Calculated properties

GFN1-xTB (tight binding) run on Si3GeSn2 [#44], +2% uniaxial strain along [010], other dimensions held finished: ΔE vs. the undeformed cell = 3.608 meV per atom, uniaxial stress (+ tensile, − compressive) = 2.221 GPa
r²SCAN run on W3ZrSi4 [#25] finished: density of electronic states g(E) within roughly 0.2 eV on either side of the Fermi level = 0.383 states/eV per atom